Computed values

* VTiTaHfSi8 (Cm): DFT-r2SCAN theoretical band gap 0.00 eV